CuIn2S4 (Fd-3m), spin-orbit: if heavy / linear response in r2SCAN / λ_e-ph: 0.17
rhombohedral ZrTi6N7 (R-3), spin-orbit: if heavy / linear response in r2SCAN / λ_e-ph: 0.59
rhombohedral Y2Sc3Se5 (R-3m) / linear response in r2SCAN / λ_e-ph: 1.11
trigonal TiMo2 (P-3m1), spin-orbit: if heavy / linear response in r2SCAN / λ_e-ph: 0.51
Pd3B (Pnma) / linear response in r2SCAN / λ_e-ph: 0.28
cubic LaB12 (Fm-3m), spin-orbit: if heavy / linear response in r2SCAN / λ_e-ph: 0.26
ScAl2 (P63/mmc) / linear response in r2SCAN / λ_e-ph: 0.25
tetragonal CoNi2Ga7 (I4/mmm), spin-orbit: if heavy / linear response in r2SCAN / λ_e-ph: 0.60
hexagonal Y3InN2 (P63/mmc), spin-orbit: if heavy / linear response in r2SCAN / λ_e-ph: 0.55
hexagonal Ti7Al (P-6m2), spin-orbit: if heavy / linear response in r2SCAN / λ_e-ph: 0.55
orthorhombic Sc4ZrP5 (Immm) / linear response in r2SCAN / λ_e-ph: 0.20
ScZr2 (P63/mmc), spin-orbit: if heavy / linear response in r2SCAN / λ_e-ph: 1.03
tetragonal Ti2Nb3Cu2 (I4/mmm), spin-orbit: if heavy / linear response in r2SCAN / λ_e-ph: 0.93
hexagonal Zr2GaN (P63/mmc) / linear response in r2SCAN / λ_e-ph: 0.47
cubic TiNbRu2 (Fm-3m) / linear response in PBEsol / λ_e-ph: 1.38
trigonal TiVC2 (P-3m1), spin-orbit: if heavy / linear response in r2SCAN / λ_e-ph: 0.92
orthorhombic Zr2O (Pnnm) / linear response in r2SCAN / λ_e-ph: 0.32
tetragonal BaLa5In2 (P4/mmm) / linear response in PBEsol / λ_e-ph: 1.25
TiV2C3 (P21/m), spin-orbit: if heavy / linear response in r2SCAN / λ_e-ph: 0.66
orthorhombic ScPd2Si (Cmcm) / linear response in r2SCAN / λ_e-ph: 0.34
tetragonal ordered Zr0.75Ti0.25N (I4/mmm), spin-orbit: if heavy / linear response in r2SCAN / λ_e-ph: 1.09
LiSc2O3 (I4/mmm), spin-orbit: if heavy / linear response in r2SCAN / λ_e-ph: 0.46
tetragonal Si2B (I41/amd), spin-orbit: if heavy / linear response in r2SCAN / λ_e-ph: 0.42
cubic CoNi3H8 (Pm-3m) / linear response in PBEsol / λ_e-ph: 0.28
rhombohedral Cu7Be6 (R-3m), spin-orbit: if heavy / linear response in r2SCAN / λ_e-ph: 0.40
cubic Pt3Ga7 (Im-3m) / linear response in r2SCAN / λ_e-ph: 0.35
trigonal Pd4Be7Si (P-3m1), spin-orbit: if heavy / linear response in r2SCAN / λ_e-ph: 0.50
tetragonal Ti2Mo2In (I4/mmm) / linear response in r2SCAN / λ_e-ph: 0.42
hexagonal Ni3ZnN (P63/mmc) / linear response in r2SCAN / λ_e-ph: 1.62
orthorhombic Y3Ni2B6 (Immm), spin-orbit: if heavy / linear response in r2SCAN / λ_e-ph: 0.41
tetragonal TiAl3 (I4/mmm) / linear response in r2SCAN / λ_e-ph: 0.14
Ti2NbCN2 (P-3m1) / linear response in r2SCAN / λ_e-ph: 0.61